First-principles data

formula, symmetry, case, theory, volume [Å³/atom]
TiHf2NbC4 (titanium hafnium niobium carbide), C2/m, -0.8% biaxial strain in the (100) plane, PET-OMat-S (machine-learned potential), 11.5
PbSi3C2Ge2, Pm, -, PET-OMat-S (machine-learned potential), 17.0
TiMoCo2Si2 (titanium molybdenum cobalt silicide), Pmn21, -, DFT (PBE), 12.7
MgPb2Se2Te, Imm2, +0.75% biaxial strain in the (010) plane, DFT (PBEsol), 28.1